First-principles data

Q: What does PBEsol give for hexagonal Ge3Si3N8 (P-6) (uniaxial [11-20] strain of -1%)?
A: The calculated smallest direct gap is 3.230 eV.

Q: What does PBE give for rhombohedral HgCd2Zn2S5 (R3m) (under biaxial strain of +1% in the (0001) plane)?
A: The hole mass (harmonic mean over directions) is 0.299 m_e, the energy relative to the unstrained cell is 1.199 meV/atom and the mean in-plane stress, positive in tension is 0.965 GPa.

Task: estimate the PBEsol result for orthorhombic VW3 (Cmmm) (under biaxial strain of +1% in the (001) plane, other dimensions fixed).
Answer: density of states within about 0.2 eV of the Fermi level 0.485 states/eV per atom, energy relative to the unstrained cell 5.963 meV/atom and mean in-plane stress, positive in tension 6.335 GPa

Task: estimate the PBE result for orthorhombic BeCd2SSe2 (Imm2).
Answer: energy of formation -0.64 eV/atom

Q: What does CHGNet 0.3.0 (machine-learned potential) give for InGaTe2 (I4/mcm) (remark: without LO-TO splitting)?
A: The top optical phonon is 157 cm-1.

Task: estimate the PBE result for W2Mo (I4/mmm).
Answer: density of states within about 0.2 eV of the Fermi level 0.514 states/eV per atom and mean Fermi velocity 7.286 10⁵ m/s

Task: estimate the r2SCAN result for VMn2O6 (Cmce).
Answer: largest spin moment on one atom 3.710 μB

Q: What does PBEsol give for PbGe4Se3Te2 (R3m)?
A: The volume is 24.7 Å³/atom.